Ba2GaNbO6 (P4/mmm, tetragonal), -0.8% axial strain in the [100] direction
functional: r2SCAN+D3(BJ)-ATM
calculated energy gap: 1.0 eV

VCr7 (P4/mmm)
functional: HSE06 hybrid DFT
calculated energy gap: 0.0 eV